[GFN1-xTB (tight binding)] ordered W₀.₅Mo₀.₅Se₂ (space group No. 187), ε_[0001] = -2.25%, uniaxial: lowest Γ-point phonon frequency excluding acoustic modes (imaginary reported as negative) = 25.01 1/cm
[PBE] rock-salt CaS (space group No. 225), (111) biaxial strain, ε = +1.2%: lowest Γ-point phonon frequency excluding acoustic modes (imaginary reported as negative) = 206.1 1/cm, direction-averaged optical dielectric constant = 4.959, n∞ (orientational average) = 2.227, birefringence (ne − no) = -0.009
[PET-OMAD-S (machine-learned potential)] InGaAl₂Sb₄ (space group No. 25), at a pressure of 4 GPa: lowest Γ-point phonon frequency excluding acoustic modes (imaginary reported as negative) = 31.65 1/cm
[PBE] HfVO₄ (space group No. 109): lowest Γ-point phonon frequency excluding acoustic modes (imaginary reported as negative) = 89.48 1/cm
[SCC-DFTB (tight binding)] hexagonal diamond Si (space group No. 194), (101̄0) biaxial strain, ε = -1%: lowest Γ-point phonon frequency excluding acoustic modes (imaginary reported as negative) = 122.0 1/cm
[PET-OMat-S (machine-learned potential)] HfTaZrN3 (space group P3m1): lowest Γ-point phonon frequency excluding acoustic modes (imaginary reported as negative) = 99.50 1/cm
[PBE+D4] AlN (space group F-43m), -0.75% uniaxial strain along [111]: lowest Γ-point phonon frequency excluding acoustic modes (imaginary reported as negative) = 661.4 1/cm, direction-averaged optical dielectric constant = 4.565, n∞ (orientational average) = 2.137, birefringence (ne − no) = -0.005 [measured: unstrained AlN (wurtzite, P63mc): refractive index 2.1 (at 555 nm, 300 K); unstrained AlN (zinc blende, F-43m): electronic permittivity 4.2]
[PBE] MgZn₂HgSe₄ (space group No. 25), (001) biaxial strain, ε = -0.5%: lowest Γ-point phonon frequency excluding acoustic modes (imaginary reported as negative) = 28.54 1/cm
[PET-OMat-S (machine-learned potential)] Zn4HfGeSi2N8 (space group P1): lowest Γ-point phonon frequency excluding acoustic modes (imaginary reported as negative) = 111.1 1/cm
[LDA] TaSe₂, nanosheet, +1.5% uniaxial strain along the shortest lattice vector: lowest Γ-point phonon frequency excluding acoustic modes (imaginary reported as negative) = 134.9 1/cm
[CHGNet 0.3.0 (machine-learned potential)] chalcopyrite AgGaSe₂, (001) biaxial strain, ε = -2.4%: lowest Γ-point phonon frequency excluding acoustic modes (imaginary reported as negative) = 23.76 1/cm
[PET-OMAD-S (machine-learned potential)] ordered Si₀.₅Ge₀.₅ (space group No. 156), at a pressure of 1 GPa: lowest Γ-point phonon frequency excluding acoustic modes (imaginary reported as negative) = 57.96 1/cm
[PET-MAD-S 1.6 (machine-learned potential)] Li₂AuGa (space group No. 216): lowest Γ-point phonon frequency excluding acoustic modes (imaginary reported as negative) = 126.7 1/cm
[PET-OMat-S (machine-learned potential)] SbFeO₃ (space group No. 161): lowest Γ-point phonon frequency excluding acoustic modes (imaginary reported as negative) = 48.93 1/cm
[MACE-MPA-0+D3(BJ) (machine-learned potential)] LaSc2N3 (space group P-3m1): lowest Γ-point phonon frequency excluding acoustic modes (imaginary reported as negative) = 102.0 1/cm
[PBE+D3(BJ)] CdI2-type MgBr₂ (space group No. 164), (0001) biaxial strain, ε = -0.5%: lowest Γ-point phonon frequency excluding acoustic modes (imaginary reported as negative) = 93.37 1/cm, direction-averaged optical dielectric constant = 3.444, n∞ (orientational average) = 1.856